Simulation summary

LDA gives Bi substituting for Si (site 2 of 7) in 21R-SiC (R3m) (4.76% Bi) (remark: doubtful) a net μ_spin per cell of 0.250 μB and a highest spin moment of any atom of 0.040 μB.

PBEsol predicts that an In_{Si} center in ε-FeSi (P2_13) (substitution level 1/16) has a net μ_spin per cell of 1.024 μB and a highest spin moment of any atom of 0.209 μB.

PBEsol gives an O_{Cl} center in double perovskite Cs2NaBiCl6 (substitution level 1/18) a net μ_spin per cell of 1 μB and a highest spin moment of any atom of 0.283 μB.

BEEF-vdW gives a Sc_{Ba} center in barium titanium oxide (BaTiO3) (P2_1/m) (substitution level 1/6) a net μ_spin per cell of 1 μB and a highest spin moment of any atom of 0.570 μB.